Computed values

When In3Al2SbAs4 in Cm is calculated with r²SCAN, the mean electron mass is 0.06 m_e.
We ran SevenNet-l3i5+D3(BJ) (machine-learned potential) on Sb_Zn in Zn4SnGeO8 in I-4m2 (1/8 substitution) and found that its substitution energy is 1.94 eV.
When Nb3B2 in P4/mbm is calculated with v2-sregTM, the density of states within about 0.4 eV of the Fermi level is 0.311 states/eV per atom.
When the (11-20) surface plane of SrMg2P2 in P-3m1 (d_slab = 8.6 Å) is calculated with r²SCAN, the electron affinity is 2.42 eV.
We ran GGA-PBEsol on Fe11AgGe4 in P-43m and found that its density of states within about 0.4 eV of the Fermi level is 0.831 states/eV per atom, its spin polarisation near the Fermi level is -6.49 % and its largest spin moment on one atom is 2.547 μB.
We ran PET-MAD-S 1.6 (machine-learned potential) on Au3In3BiSb2 in P3m1 and found that its lowest optical phonon at the zone centre (negative if imaginary) is 16.80 cm⁻¹.
We ran GGA-PBEsol on the (001) surface plane of CaLa5Au6 in Immm (d_slab = 15.7 Å) and found that its surface energy is 0.79 J/m2.
When the (110) surface plane of MgHfZrAg in P4mm (d_slab = 8.9 Å) is calculated with DFT-LDA, the work function is 3.99 eV.